Computed values

orthorhombic CaCu$_{10}$Zn$_{2}$ (Fmmm, No. 69); DFT-r2SCAN; net moment: 0.00 μB/atom
orthorhombic Fe$_{5}$Ir$_{3}$ (Cmmm, No. 65); DFT-r2SCAN; net moment: 2.31 μB/atom
double perovskite SmBa2SbO6; r²SCAN+rVV10 (remark: 4f moments left out); net moment: 0.00 μB/atom
orthorhombic BeCaO$_{2}$ (P2$_{1}$2$_{1}$2$_{1}$, No. 19); DFT-r2SCAN; net moment: 0.00 μB/atom
orthorhombic HfRhSi (Pnma, No. 62); DFT-r2SCAN; net moment: 0.00 μB/atom
triclinic BNaO$_{8}$Si$_{3}$ (P-1, No. 2); DFT-r2SCAN; net moment: 0.00 μB/atom
CaZn10Al2 (Fmmm); DFT-r2SCAN; net moment: 0.00 μB/atom
Tb2Te3 (Fddd); DFT-r2SCAN (remark: 4f moments left out); net moment: 0.00 μB/atom
cubic B$_{6}$Co$_{21}$Ga$_{2}$ (Fm-3m, No. 225); revTPSS (remark: the magnetic order is undecided); net moment: 0.74 μB/atom
tetragonal ordered HgSe$_{0.75}$S$_{0.25}$ (P-4m2, No. 115); DFT-r2SCAN; net moment: 0.00 μB/atom
monoclinic Mo$_{4}$Nb (C2/m, No. 12); DFT-r2SCAN; net moment: 0.00 μB/atom
Ge2TeS (P21/m); DFT-r2SCAN; net moment: 0.00 μB/atom